Calculations on Mo4Ir3Rh (I4/mmm) with revTPSS (remark: doubtful: it includes the strain energy of another functional's geometry) yield an enthalpy of mixing ΔH_mix from the P4/mmm end members MoIr and MoRh of -3.287 meV atom⁻¹.
Calculations on Mo4IrRh3 (I4/mmm) with LDA (remark: doubtful: it includes the strain energy of another functional's geometry) yield an enthalpy of mixing ΔH_mix from the P4/mmm end members MoIr and MoRh of -3.259 meV atom⁻¹.